First-principles data

alpha-AlF3 (01-12) slab with one surplus AlF3 formula unit on the surface, reaction Al* + 3 F* + PEt3(g) → AlF3(PEt3)(g) at the added Al atom (originally bonded to 5 F), surface unit cell of 1.92 nm²
functional: RPBE//r2SCAN+rVV10
remark: not checked against measurements
overall reaction energy per removed atom: 0.46 eV

LaCl3(s) (space group P63/m), etch reaction LaCl3(s) + DME(g) → LaCl3(DME)(g) (DME = 1,2-dimethoxyethane)
functional: ωB97M-V//r2SCAN+rVV10
remark: only r2SCAN+rVV10 has a lab check's verdict
overall reaction energy per removed atom: 1.83 eV

(010) surface of YF3, reaction Y* + 3 F* + 2 CH3OH(g) → Y vacancy + YF(OCH3)2(g) + 2 HF(g) at a top Y atom (originally bonded to 8 F), surface unit cell of 1.66 nm²
functional: r2SCAN+rVV10
remark: this method missed its lab check on which materials etch
overall reaction energy per removed atom: 7.72 eV

(10-14) surface of MgCl2, reaction Mg* + 2 Cl* + 2 Hdmae(g) → Mg vacancy + Mg(dmae)2(g) + 2 HCl(g) (dmae = 2-dimethylaminoethoxide) at a top Mg atom (originally bonded to 5 Cl), surface unit cell of 1.56 nm²
functional: ωB97M-V//r2SCAN+rVV10
remark: r2SCAN+rVV10 missed its lab check on which materials etch
overall reaction energy per removed atom: 3.69 eV

fluorinated monoclinic HfO2(-111), with 18.3 F per nm², reaction Hf* + 4 F* + TMEDA(g) → Hf vacancy + HfF4(TMEDA)(g) (TMEDA = tetramethylethylenediamine) at a top Hf atom (originally bonded to 6 F; already out on the surface, 6.3 Å from its lattice site), in a rebuilt form of the surface, 1.31 nm² cell
functional: ωB97M-V//r2SCAN+rVV10
remark: not checked against measurements; the surface has many rebuilt forms, and lower ones may exist; the surface is metastable, as it has a lower form
overall reaction energy per removed atom: 0.39 eV

(10-14) surface of FeCl2, reaction Fe* + 2 Cl* + 2 CO(g) → Fe vacancy + FeCl2(CO)2(g) at a top Fe atom (originally bonded to 5 Cl), surface unit cell of 1.50 nm²
functional: r2SCAN+rVV10
remark: not checked against measurements; includes a rearrangement of the surface; the vacancy's form may be peculiar to r2SCAN+rVV10
overall reaction energy per removed atom: 0.57 eV

CuCl2(s) (space group C2/m), etch reaction CuCl2(s) + 2 CNCH3(g) → CuCl2(CNCH3)2(g)
functional: HSE06-D3(BJ)//r2SCAN+rVV10
remark: only r2SCAN+rVV10 has a lab check's verdict
overall reaction energy per removed atom: 0.07 eV

(110) surface of CuCl, reaction Cu* + Cl* + H2(g) → Cu vacancy + CuH(g) + HCl(g) at a top Cu atom (originally bonded to 3 Cl), surface unit cell of 1.60 nm²
functional: rev-vdW-DF2//r2SCAN+rVV10
remark: r2SCAN+rVV10 missed its lab check on which materials etch; the whole slab distorted, so it may not be the real surface
overall reaction energy per removed atom: 3.46 eV

ZnF2(s) (space group P42/mnm), etch reaction ZnF2(s) + 2 Hdmae(g) → Zn(dmae)2(g) + 2 HF(g) (dmae = 2-dimethylaminoethoxide)
functional: RPBE//r2SCAN+rVV10
remark: only r2SCAN+rVV10 has a lab check's verdict
overall reaction energy per removed atom: 1.60 eV

clean MgO(100), reaction Mg* + 2 HCl(g) + N2H4(g) → Mg vacancy holding 2 H + MgCl2(N2H4)(g) at a top Mg atom (originally bonded to 5 O), surface unit cell of 1.41 nm²
functional: ωB97M-V//r2SCAN+rVV10
remark: not checked against measurements
overall reaction energy per removed atom: -0.26 eV

α-Al2O3(0001) slab with a fluorinated surface holding 10.2 F per nm², reaction Al* + 3 F* + 2 N2H4(g) → Al vacancy + AlF3(N2H4)2(g) at a top Al atom (originally bonded to 3 F and 3 O), rebuilt surface geometry, in-plane cell area 1.37 nm²
functional: ωB97M-V//r2SCAN+rVV10
remark: not checked against measurements; the surface has many rebuilt forms, and lower ones may exist
overall reaction energy per removed atom: 1.81 eV

LiF(s) (space group Fm-3m), etch reaction LiF(s) + 2 CH3CN(g) → LiF(CH3CN)2(g)
functional: ωB97M-V//r2SCAN+rVV10
remark: only r2SCAN+rVV10 has a lab check's verdict
overall reaction energy per removed atom: 1.47 eV

fluorinated rutile SnO2 (110) facet with 9.3 × 10¹⁴ F atoms/cm², reaction Sn* + 4 F* + 4 SiI4(g) → Sn vacancy + SnI4(g) + 4 SiFI3(g) at a top Sn atom (originally bonded to 5 O and 1 F), surface unit cell of 1.29 nm²
functional: rev-vdW-DF2//r2SCAN+rVV10
remark: r2SCAN+rVV10 missed its lab check on which materials etch; sensitive to the slab's thickness
overall reaction energy per removed atom: 0.13 eV

(001) surface of SnF4, reaction Sn* + 4 F* + 3 SiBr4(g) → Sn vacancy + SnFBr3(g) + 3 SiFBr3(g) at a top Sn atom (originally bonded to 6 F), surface unit cell of 1.65 nm²
functional: rev-vdW-DF2//r2SCAN+rVV10
remark: r2SCAN+rVV10 missed its lab check on which materials etch
overall reaction energy per removed atom: 0.15 eV

MgF2(s) (space group P42/mnm), etch reaction MgF2(s) + C2H6(g) → MgF(C2H5)(g) + HF(g)
functional: rev-vdW-DF2//r2SCAN+rVV10
remark: only r2SCAN+rVV10 has a lab check's verdict
overall reaction energy per removed atom: 5.92 eV

CoF2(110), reaction Co* + 2 F* + 2 Al(CH3)3(g) → Co vacancy + Co(CH3)2(g) + 2 AlF(CH3)2(g) at a top Co atom (originally bonded to 5 F), 1.25 nm² cell
functional: rev-vdW-DF2//r2SCAN+rVV10
remark: r2SCAN+rVV10 missed its lab check on which materials etch; its electronic state is in doubt
overall reaction energy per removed atom: 1.93 eV